DFT results

According to r2SCAN+rVV10, SnSSe on ZrS2 with the Se plane at the interface (Se-Sn-S upward), sliding from AbC AcB to AbC BaC stacking (sites labeled bottom to top, uppercase for anions and lowercase for cations, strained to the same lattice parameter) (remark: not checked against measurements) has an interlayer binding energy (in AbC AcB stacking) of 16.58 meV/Å², a sliding barrier (out of AbC AcB stacking) of 19.95 meV per unit cell, a sliding barrier per area (out of AbC AcB stacking) of 1.677 meV/Å², a sliding barrier (out of AbC BaC stacking) of 6.71 meV per unit cell and a peak interlayer shear stress (out of AbC AcB stacking) of 349 MPa.
According to rev-vdW-DF2, a 6-layer stack of MoS2 in AbA BcB CaC BcB CaC BcB stacking (sites lettered from the bottom, anions in capitals) (remark: not checked against measurements; this method probably binds layers somewhat too strongly) has an interlayer binding energy (per interface) of 22.66 meV/Å².
At the optB86b-vdW level, 5-layer WS2 in AbA BcB CaC BcB AbA stacking (bottom-up stacking notation, uppercase anions) (remark: not checked against measurements; this method probably binds layers somewhat too strongly) shows an interlayer binding energy (per interface) of 25.10 meV/Å².
At the rev-vdW-DF2 level, a 4-layer stack of H-MoTe2 in AbA CaC AcA CaC stacking (bottom-up stacking notation, uppercase anions) (remark: not checked against measurements; sensitive to the choice of valence shells) shows an interlayer binding energy (per interface) of 23.63 meV/Å².
According to optB86b-vdW, a parallel bilayer of MgBr2 on SnSe2 sliding from AbC AbC to AbC BcA stacking (sites lettered from the bottom, anions in capitals, strained to a common lattice) (remark: not checked against measurements; sensitive to the choice of valence shells) has an interlayer binding energy (in AbC AbC stacking) of 17.08 meV/Å², a sliding barrier (out of AbC AbC stacking) of 15.04 meV per unit cell, a sliding barrier per area (out of AbC AbC stacking) of 1.185 meV/Å², a sliding barrier (out of AbC BcA stacking) of 9.89 meV per unit cell and a peak interlayer shear stress (out of AbC AbC stacking) of 252 MPa.
At the LDA level, a bilayer of GaSe-type Ga2SSe (Se-Ga-Ga-S from the bottom) on GaSe sliding from AbbA BccB to AbbA CaaC stacking (sites lettered from the bottom, anions in capitals, strained to a common lattice) (remark: not checked against measurements; the LDA lacks long-range dispersion) shows an interlayer binding energy (in AbbA CaaC stacking) of 8.88 meV/Å².
According to optB86b-vdW, trilayer MoSe2/MoSe2/WSe2 (AbA/BaB/AbA, bottom layer first) (sites labeled bottom to top, uppercase for anions and lowercase for cations, strained to the same lattice parameter) (remark: not checked against measurements; sensitive to the choice of valence shells) has an interlayer binding energy (per interface) of 25.35 meV/Å².
At the optB86b-vdW level, a 3-layer stack of WSi2N4 in AbBcBbA CaAbAaC AcCbCcA stacking (bottom-up stacking notation, uppercase anions) (remark: not checked against measurements; this method probably binds layers somewhat too strongly) shows an interlayer binding energy (per interface) of 28.77 meV/Å².